chalcopyrite silver indium telluride
functional: DFT-PBEsol
calculated E_LUMO − E_HOMO: 0.082 eV

Li3SbNi2O6 in C2/m, monoclinic, neutral Ni vacancy (V_Ni), 36-atom simulation cell
functional: DFT-HSE06
calculated E_LUMO − E_HOMO: 0.000 eV
net μ_spin per cell: 8 μ_B
largest on-site spin moment: 1.719 μ_B

In5Ga2N7 in I-4m2, As substituting for N (site 1 of 4), 7.14% As
functional: r²SCAN+rVV10
calculated E_LUMO − E_HOMO: 0.000 eV

zirconium vanadate (ZrV2O7) in Pa-3, cubic, Zr-site Re (Re_Zr), 1 out of 4
functional: DFT-HSE06
remark: doubtful: the run may have ended in a false, metastable or unconverged electronic or spin state
calculated E_LUMO − E_HOMO: 0.000 eV